Computed values

Task: estimate the rVV10 result for a neutral vacancy on the Se sublattice (site 2 of 3) in PdNb2Se6 in C2/m, no. 12 (27-site supercell).
Answer: near-Fermi-level density of states (DOS, window half-width ≈ 0.4 eV) 0.299 states/eV per atom

Task: estimate the DFT (PBEsol) result for Au substituting for Ir in Y2IrSi in C2 (1 in 7).
Answer: near-Fermi-level density of states (DOS, window half-width ≈ 0.4 eV) 0.737 states/eV per atom